compound; space group; case; method; result
BiLaO₄; P2₁/c, no. 14; at 600 K; r²SCAN; "frequency below which heat is carried (50%) 50 cm-1; frequency below which heat is carried (90%) 138 cm-1"
hafnon (hafnium orthosilicate); -; -; r²SCAN; "rms displacement along one axis at 0 K (Hf) 0.026 Å; rms displacement along one axis at 0 K (Si) 0.037 Å; rms displacement along one axis at 0 K (O) 0.053 Å"